DFT results

When Au (I4/mmm) is calculated with CHGNet 0.3.0 (machine-learned potential) (remark: doubtful), the modulus of rigidity (Hill average) is 7.72 GPa, the isotropic Young's modulus in the Voigt–Reuss–Hill (VRH) scheme is 22.62 GPa, the isotropic Poisson ratio (VRH) is 0.465, the polycrystalline P-wave velocity is 2.555 km/s, the v_t (polycrystal) is 0.654 km/s and the Debye temperature derived from elastic moduli is 84.64 K. Experimentally, Au (3-layer polytype, Fm-3m) has a Debye temperature of 170 K (calorimetric, Debye curve fitted where Cm = half of 3R). Experimentally, Au (Fm-3m) has a shear modulus of 28 GPa (hard) and a Poisson's ratio of 0.44 (annealed). Experimentally, Au (fcc, Fm-3m) has a Young's modulus of 79 GPa. Experimentally, Au (phase not stated) has a longitudinal speed of sound of 3.24 km/s (plate (bulk) velocity) and a transverse speed of sound of 1200 m/s, or 1.2 km/s (from measured elastic properties). When NaBiTe2 (I41/amd) (sheared by +2.25% between the [110] and [001] axes) is calculated with LDA (remark: doubtful: the cells may differ in a second way, such as a distortion that only some of them made, so their differences needn't come from the stated change), the calculated E_g^dir is 0.411 eV. We ran PBEsol on VNiSi (F-43m) and found that its C12 is 141.5 GPa, its C44 is 92.70 GPa, its largest on-site spin moment is 0.742 μ_B, its intraband plasma frequency ω_p (isotropic average) is 2.915 eV, its ρ_0λ averaged over transport directions is 10.00 10⁻¹⁶ Ω m² and its isotropic Poisson ratio (VRH) is 0.310. When ordered IrSi0.25Ge0.75 (Cm) is calculated with MACE-MPA-0 (machine-learned potential), the average volume per atom is 16.0 Å³/atom.